DFT results

- BiGaSe3 [Ama2]: rev-vdW-DF2 density 5.85 g/cm³, energy above competing phases 39 meV/atom
- Co3ZnN [Pm-3m]: DFT (r2SCAN) density 8.25 g/cm³, energy above competing phases -22 meV/atom, cohesive energy 4.11 eV/atom, states at Fermi level 0.50 per eV per atom